formula  symmetry  system  theory  remark  result
Rh₈Zn₅B₄ (rhodium zinc boride)  Cmmm  (110) slab, top layer Zn, then Rh  r2SCAN meta-GGA  -  work function Φ 4.38 eV
Sr2MgBiSb  Cmc21  -  r2SCAN+rVV10 with HSE06 band edges  -  Fermi-level limit for hole doping measured upward from the top of the valence band 0.07 eV; n-type Fermi-level limit below the conduction band edge -0.28 eV
C₁₀H₁₄Cu₂I₂N₄Se₂  P2₁/c  H vacancy (V_H), site 4e at 0.42 0.17 0.08  r2SCAN+rVV10 with HSE06 band edges  further charges may be stable  zero-phonon line for hole capture in charge state -1 2.02 eV; reorganization energy for hole capture by the q = -1 defect 0.46 eV; mean energy of the phonons coupled to hole capture by a centre of charge -1 97 meV; classical activation energy for non-radiative capture of a hole by the defect with charge -1 1.31 eV; PL peak position for radiative hole capture by the -1 charge state 1.56 eV; photoluminescence linewidth at room temperature for recombination of a valence-band hole with the defect in charge state -1 0.51 eV
CuMg₂GaS₄ (copper magnesium gallium sulfide)  I-42m  S vacancy (V_S)  HSE06 hybrid DFT  -  (2+/0) level relative to the valence band maximum 0.91 eV; (2+/0) level's depth below the conduction band minimum 2.05 eV
Ag₂CdGeSe₃Te  Cm  N-for-Te substitution (N_Te)  DD-RSH-CAM  -  (0/-) level relative to the valence band maximum 0.03 eV; (0/-) level's depth below the conduction band minimum 0.89 eV
monoclinic ZrO2  P21/c  Mg on Zr's site  HSE06 hybrid DFT  -  net spin moment at charge 0 0 μB; net spin moment at charge -2 0 μB
intermetallic LaMg₂Ni(001) surface  Cmcm  top layer Mg, then LaNi  r2SCAN meta-GGA  -  average surface stress (fxx + fyy)/2 (positive in tension) 1.1 N/m
Al₂Se₄Te(100) surface  I4/m  top layer 2 Se, then Al₂Te, from the bulk band edges  HSE06 hybrid DFT  -  EA 4.31 eV
CsCl-type AlIr  -  neutral Ir vacancy (V_Ir), Ir-rich  r2SCAN meta-GGA  -  defect formation energy 0.81 eV
TaIr2Ge2  Pnnm  (031) surface, ending in Ir2Ge over Ta  r2SCAN meta-GGA  -  average surface stress (fxx + fyy)/2 (positive in tension) 3.2 N/m
Sc4Te3Se  Cmmm  (201) surface, ending in Sc over Sc2Te3Se  r2SCAN meta-GGA  -  change in distance of the outermost Sc atoms from the slab midplane on relaxation -0.34 Å
BCu₂GaS₄  I-4  Cr-for-Cu substitution (Cr_Cu), site 2a at 0 0 0  r2SCAN with HSE06 band edges  -  emission FWHM at room temperature for electron capture in charge state +1 0.23 eV
intermetallic Mg₄Ag₂In₅(100) surface  P2/m  top layer a half layer of In, then Mg  r2SCAN meta-GGA  -  work function Φ 3.96 eV
Bi2Si3O9  P63/m  (0001) surface, ending in Bi over 3 O  r2SCAN meta-GGA  -  surface energy per unit area 0.47 J m-2
Ba2YTaO6  I4/m  O vacancy, site 4e at 0 0 0.26  r2SCAN with HSE06 band edges  further charges may be stable  (2+/+) level relative to the valence band maximum 3.50 eV; (2+/+) level's depth below the conduction band minimum 1.56 eV; (+/0) level relative to the valence band maximum 4.31 eV; (+/0) level's depth below the conduction band minimum 0.75 eV
15R-zinc sulfide  -  H at an interstitial site (Hᵢ)  r2SCAN with HSE06 band edges  -  photoluminescence linewidth at room temperature for recombination of a valence-band hole with the defect in charge state -1 0.46 eV